We ran r2SCAN-D4/SMD//B3LYP-D4 with no outer waters on the aqueous conversion of [SnF(H2O)3]⁺ (distorted seesaw, singlet) to [SnF(H2O)4]⁺ (square pyramidal, singlet) (H₂O(l) used to balance the equation) (remark: not checked against measurements) and found that its standard Gibbs free energy change at 25 °C is 7.7 kJ mol⁻¹. We ran LC-ωPBE-D3(BJ)/SMD//B3LYP-D4 with no outer waters on the aqueous conversion of [CoCl4(OH)]²⁻ (trigonal bipyramidal, quintet) to [CoCl4(OH)(H2O)]²⁻ (octahedral, singlet) (H₂O(l) used to balance the equation) (remark: not checked against measurements) and found that its standard Gibbs free energy change at 25 °C is 44.6 kJ mol⁻¹. We ran r2SCAN-D4/SMD//B3LYP-D4 with no outer waters on the aqueous conversion of [Zn(C2H7NO)(OH)(H2O)]⁺ (distorted tetrahedral, singlet, ligand bound by 1 alcohol OH and 1 amine N, protonated at coordinated alcohol O) to [Zn(C2H7NO)(OH)(H2O)3]⁺ (trigonal bipyramidal, singlet, ligand bound by 1 amine N, protonated at alcohol O) (balanced by liquid water; ligand, in any protonation state: ethanolamine) (remark: not checked against measurements) and found that its standard Gibbs free energy change at 25 °C is 3.3 kJ mol⁻¹. When the aqueous conversion of [Ag(C2H3N3)(H2O)2]⁺ (T-shaped, singlet, ligand bound by 1 ring N, protonated at ring N) to [Ag(C2H3N3)(H2O)]⁺ (linear, singlet, ligand bound by 1 ring N, protonated at ring N) (balanced by liquid water; ligand, in any protonation state: 1,2,4-triazole) is calculated with ωB97M-V/SMD//B3LYP-D4 with 12 explicit outer waters and a learned potential's vibrations (remark: not checked against measurements; unsure by about 10 kJ/mol), the standard Gibbs free energy change at 25 °C is 8.0 kJ mol⁻¹. When the formation of trigonal-bipyramidal [SnCl3(OH)2]⁻(aq) from octahedral [SnCl3(OH)2(H2O)]⁻(aq) (both singlets) (H₂O(l) used to balance the equation) is calculated with ωB97M-V/SMD//B3LYP-D4 with no outer waters (remark: not checked against measurements), the standard Gibbs free energy change at 25 °C is 3.3 kJ mol⁻¹. When the aqueous conversion of [WO2(C2O4)(OH)(H2O)]⁻ (distorted octahedral, singlet, ligand bound by 2 carboxyl O) to [WO2(C2O4)(OH)]⁻ (trigonal bipyramidal, singlet, ligand bound by 2 carboxyl O) (balanced by liquid water; ligand, in any protonation state: oxalate) is calculated with PBE0-D3(BJ)/SMD//B3LYP-D4 with no outer waters (remark: not checked against measurements), the standard Gibbs free energy change at 25 °C is 2.3 kJ mol⁻¹. We ran PBE0-D3(BJ)/SMD//B3LYP-D4 with no outer waters on the aqueous conversion of [Y(HO2)2(H2O)5]⁺ (distorted tricapped trigonal prismatic, singlet, ligand bound by 2 O and 2 OH, protonated at coordinated O ×2) to [Y(HO2)2(H2O)6]⁺ (capped square antiprismatic, singlet, ligand bound by 2 O and 1 OH, protonated at O and coordinated O) (balanced by liquid water; ligand, in any protonation state: peroxide) (remark: not checked against measurements) and found that its standard Gibbs free energy change at 25 °C is 16.2 kJ mol⁻¹. When the aqueous conversion of [Ga(C2H3O2)2(H2O)4]⁺ (octahedral, singlet, ligand bound by 2 carboxyl O) to [Ga(C2H3O2)2(H2O)3]⁺ (octahedral, singlet, ligand bound by 3 carboxyl O) (balanced by liquid water; ligand, in any protonation state: acetate) is calculated with ωB97M-V/SMD//B3LYP-D4 with no outer waters (remark: not checked against measurements), the standard Gibbs free energy change at 25 °C is 3.2 kJ mol⁻¹. We ran r2SCAN-D4/SMD//B3LYP-D4 with no outer waters on the aqueous conversion of [Co(SO4)(OH)(H2O)4]⁻ (octahedral, quartet, ligand bound by 1 sulfuryl O) to [Co(SO4)(OH)(H2O)2]⁻ (tetrahedral, quartet, ligand bound by 1 sulfuryl O) (balanced by liquid water; ligand, in any protonation state: sulfate) (remark: not checked against measurements) and found that its standard Gibbs free energy change at 25 °C is 7.3 kJ mol⁻¹. We ran LC-ωPBE-D3(BJ)/SMD//B3LYP-D4 with no outer waters on the aqueous conversion of [In(C2H7NO)(H2O)4]³⁺ (octahedral, singlet, ligand bound by 1 alcohol OH and 1 amine N, protonated at coordinated alcohol O) to [In(C2H8NO)(OH)(H2O)4]³⁺ (octahedral, singlet, ligand bound by 1 alcohol OH, protonated at amine N and coordinated alcohol O) (balanced by liquid water; ligand, in any protonation state: ethanolamine) (remark: not checked against measurements) and found that its standard Gibbs free energy change at 25 °C is 8.8 kJ mol⁻¹. We ran LC-ωPBE-D3(BJ)/SMD//B3LYP-D4 with no outer waters on the aqueous conversion of [Ga(C3H6NO3)(H2O)4]²⁺ (octahedral, singlet, ligand bound by 1 amine N and 1 carboxyl O, protonated at alcohol O) to [Ga(C3H7NO3)(OH)(H2O)4]²⁺ (octahedral, singlet, ligand bound by 1 carboxyl O, protonated at alcohol O and amine N) (balanced by liquid water; ligand, in any protonation state: L-serinate) (remark: not checked against measurements) and found that its standard Gibbs free energy change at 25 °C is 20.3 kJ mol⁻¹. We ran ωB97M-V/SMD//B3LYP-D4 with no outer waters on the aqueous conversion of [Ti(C7H4O3)(OH)2(H2O)2] (distorted octahedral, singlet, ligand bound by 1 carboxyl O and 1 phenolic O) to [Ti(C7H4O3)(OH)2(H2O)] (trigonal bipyramidal, singlet, ligand bound by 1 carboxyl O and 1 phenolic O) (balanced by liquid water; ligand, in any protonation state: salicylate) (remark: not checked against measurements) and found that its standard Gibbs free energy change at 25 °C is 1.9 kJ mol⁻¹. We ran ωB97M-V/SMD//B3LYP-D4 with 12 explicit outer waters and a learned potential's vibrations on the aqueous conversion of [In(NO3)2(H2O)4]⁺ (octahedral, singlet, ligand bound by 2 O) to [In(NO3)2(H2O)4]⁺ (pentagonal bipyramidal, singlet, ligand bound by 3 O) (ligand, in any protonation state: nitrate) (remark: not checked against measurements; unsure by about 10 kJ/mol) and found that its standard Gibbs free energy change at 25 °C is 6.0 kJ mol⁻¹. When the reaction [TaO(OH)3(H2O)2] (distorted octahedral, S = 0) → [Ta(OH)5] (trigonal bipyramidal, S = 0) in water (H₂O(l) used to balance the equation) is calculated with PBE0-D3(BJ)/SMD//B3LYP-D4 with no outer waters (remark: not checked against measurements), the standard Gibbs free energy change at 25 °C is -0.4 kJ mol⁻¹. We ran LC-ωPBE-D3(BJ)/SMD//B3LYP-D4 with no outer waters on the aqueous conversion of [Zn(NH3)2(H2O)4]²⁺ (octahedral, singlet) to [Zn(NH3)2(H2O)3]²⁺ (trigonal bipyramidal, singlet) (H₂O(l) used to balance the equation) (remark: not checked against measurements) and found that its standard Gibbs free energy change at 25 °C is -13.8 kJ mol⁻¹. When the aqueous conversion of [Ce(C4H4O6)(H2O)6]²⁺ (square antiprismatic, singlet, ligand bound by 1 alcohol O and 1 carboxyl O, protonated at alcohol O and carboxyl O) to [Ce(C4H4O6)(H2O)7]²⁺ (tricapped trigonal prismatic, singlet, ligand bound by 1 alcohol O and 1 carboxyl O, protonated at alcohol O and carboxyl O) (balanced by liquid water; ligand, in any protonation state: L-tartrate) is calculated with LC-ωPBE-D3(BJ)/SMD//B3LYP-D4 with no outer waters (remark: not checked against measurements), the standard Gibbs free energy change at 25 °C is 17.0 kJ mol⁻¹. When the aqueous conversion of [In(NH2OH)(OH)(H2O)4]²⁺ (octahedral, singlet, ligand bound by 1 O on N, protonated at amine N) to [In(NH2OH)(OH)(H2O)4]²⁺ (octahedral, singlet, ligand bound by 1 amine N, protonated at O on N) (ligand, in any protonation state: hydroxylamine) is calculated with r2SCAN-D4/SMD//B3LYP-D4 with no outer waters (remark: not checked against measurements), the standard Gibbs free energy change at 25 °C is 14.1 kJ mol⁻¹. We ran r2SCAN-D4/SMD//B3LYP-D4 with no outer waters on the aqueous conversion of [ZrCl(H2O)7]³⁺ (dodecahedral, singlet) to [ZrCl(H2O)8]³⁺ (tricapped trigonal prismatic, singlet) (balanced by liquid water) (remark: not checked against measurements) and found that its standard Gibbs free energy change at 25 °C is 20.9 kJ mol⁻¹. We ran LC-ωPBE-D3(BJ)/SMD//B3LYP-D4 with no outer waters on the aqueous conversion of [La(OH)2(H2O)5]⁺ (distorted pentagonal bipyramidal, singlet) to [La(OH)2(H2O)4]⁺ (octahedral, singlet) (H₂O(l) used to balance the equation) (remark: not checked against measurements) and found that its standard Gibbs free energy change at 25 °C is -9.2 kJ mol⁻¹. We ran PBE0-D3(BJ)/SMD//B3LYP-D4 with no outer waters on the aqueous conversion of [In(C2H7O7P2)(H2O)4]²⁺ (octahedral, singlet, ligand bound by 2 phosphoryl O, protonated at alcohol O and phosphoryl O ×3) to [In(C2H7O7P2)(H2O)5]²⁺ (octahedral, singlet, ligand bound by 1 phosphoryl O, protonated at alcohol O and phosphoryl O ×3) (balanced by liquid water; ligand, in any protonation state: 1-hydroxyethane-1,1-diphosphonate) (remark: not checked against measurements) and found that its standard Gibbs free energy change at 25 °C is 5.8 kJ mol⁻¹. We ran r2SCAN-D4/SMD//B3LYP-D4 with no outer waters on the aqueous conversion of [Zn(C4H5O6)(H2O)4]⁺ (octahedral, singlet, ligand bound by 1 alcohol OH and 1 carboxyl O, protonated at alcohol O, carboxyl O and coordinated alcohol O) to [Zn(C4H5O6)(H2O)5]⁺ (octahedral, singlet, ligand bound by 1 carboxyl O, protonated at alcohol O ×2 and carboxyl O) (balanced by liquid water; ligand, in any protonation state: L-tartrate) (remark: not checked against measurements) and found that its standard Gibbs free energy change at 25 °C is 2.6 kJ mol⁻¹. When the aqueous conversion of [Cd(C2H3N3)(H2O)5]²⁺ (octahedral, singlet, ligand bound by 1 ring N, protonated at ring N) to [Cd(C2H3N3)(H2O)4]²⁺ (trigonal bipyramidal, singlet, ligand bound by 1 ring N, protonated at ring N) (balanced by liquid water; ligand, in any protonation state: 1,2,4-triazole) is calculated with LC-ωPBE-D3(BJ)/SMD//B3LYP-D4 with no outer waters (remark: not checked against measurements), the standard Gibbs free energy change at 25 °C is 1.5 kJ mol⁻¹. We ran LC-ωPBE-D3(BJ)/SMD//B3LYP-D4 with no outer waters on the aqueous conversion of [Cr(HPO4)(H2O)5]⁺ (octahedral, quartet, ligand bound by 1 phosphoryl O, protonated at phosphoryl O) to [Cr(H2PO4)(OH)(H2O)4]⁺ (octahedral, quartet, ligand bound by 1 phosphoryl O, protonated at phosphoryl O ×2) (balanced by liquid water; ligand, in any protonation state: phosphate) (remark: not checked against measurements) and found that its standard Gibbs free energy change at 25 °C is -1.9 kJ mol⁻¹. We ran r2SCAN-D4/SMD//B3LYP-D4 with no outer waters on the aqueous conversion of [Cu(NO3)(H2O)3] (tetrahedral, singlet, ligand bound by 1 O) to [Cu(NO3)(H2O)] (linear, singlet, ligand bound by 1 O) (balanced by liquid water; ligand, in any protonation state: nitrate) (remark: not checked against measurements) and found that its standard Gibbs free energy change at 25 °C is -7.1 kJ mol⁻¹. When the aqueous conversion of [Pb(C2O4)(H2O)2] (distorted seesaw, singlet, ligand bound by 2 carboxyl O) to [Pb(C2O4)(H2O)3] (square pyramidal, singlet, ligand bound by 2 carboxyl O) (balanced by liquid water; ligand, in any protonation state: oxalate) is calculated with PBE0-D3(BJ)/SMD//B3LYP-D4 with no outer waters (remark: not checked against measurements), the standard Gibbs free energy change at 25 °C is 5.7 kJ mol⁻¹. When the aqueous conversion of [Sn(C2O4)(OH)2(H2O)2] (octahedral, singlet, ligand bound by 2 carboxyl O) to [Sn(C2O4)(OH)2(H2O)3] (pentagonal bipyramidal, singlet, ligand bound by 2 carboxyl O) (balanced by liquid water; ligand, in any protonation state: oxalate) is calculated with r2SCAN-D4/SMD//B3LYP-D4 with no outer waters (remark: not checked against measurements), the standard Gibbs free energy change at 25 °C is 13.4 kJ mol⁻¹. We ran ωB97M-V/SMD//B3LYP-D4 with no outer waters on the aqueous conversion of [NbO(OH)4(H2O)]⁻ (distorted octahedral, singlet) to [NbO2(OH)2]⁻ (tetrahedral, singlet) (balanced by liquid water) (remark: not checked against measurements) and found that its standard Gibbs free energy change at 25 °C is 4.4 kJ mol⁻¹. We ran ωB97M-V/SMD//B3LYP-D4 with no outer waters on the aqueous conversion of [Cu(C4H13N3)(H2O)]⁺ (roughly tetrahedral, singlet, ligand bound by 3 amine N) to [Cu(C4H13N3)(H2O)2]⁺ (seesaw, singlet, ligand bound by 2 amine N) (balanced by liquid water; ligand, in any protonation state: diethylenetriamine) (remark: not checked against measurements) and found that its standard Gibbs free energy change at 25 °C is 20.5 kJ mol⁻¹. We ran r2SCAN-D4/SMD//B3LYP-D4 with no outer waters on the aqueous conversion of [ReO2(O2)(OH)(H2O)] (roughly octahedral, singlet, ligand bound by 2 O) to [ReO3(HO2)(H2O)] (trigonal bipyramidal, singlet, ligand bound by 1 O, protonated at O) (balanced by liquid water; ligand, in any protonation state: peroxide) (remark: not checked against measurements) and found that its standard Gibbs free energy change at 25 °C is 9.0 kJ mol⁻¹. We ran ωB97M-V/SMD//B3LYP-D4 with no outer waters on the aqueous conversion of [MoO2(C4H5O6)(OH)(H2O)] (distorted octahedral, singlet, ligand bound by 1 alcohol OH and 1 carboxyl O, protonated at alcohol O, carboxyl O and coordinated alcohol O) to [MoO2(C4H5O6)(OH)(H2O)] (octahedral, singlet, ligand bound by 1 alcohol O and 1 carboxyl O, protonated at alcohol O and carboxyl O ×2) (ligand, in any protonation state: L-tartrate) (remark: not checked against measurements) and found that its standard Gibbs free energy change at 25 °C is 13.2 kJ mol⁻¹. When the aqueous conversion of [Zr(NH3)(OH)2(H2O)5]²⁺ (dodecahedral, singlet) to [Zr(NH3)(OH)2(H2O)4]²⁺ (pentagonal bipyramidal, singlet) (H₂O(l) used to balance the equation) is calculated with ωB97M-V/SMD//B3LYP-D4 with no outer waters (remark: not checked against measurements), the standard Gibbs free energy change at 25 °C is -7.0 kJ mol⁻¹. When the aqueous conversion of [PbCl2(H2O)] (trigonal pyramidal, singlet) to [PbCl2(H2O)2] (seesaw, singlet) (H₂O(l) used to balance the equation) is calculated with ωB97M-V/SMD//B3LYP-D4 with no outer waters (remark: not checked against measurements), the standard Gibbs free energy change at 25 °C is 1.8 kJ mol⁻¹.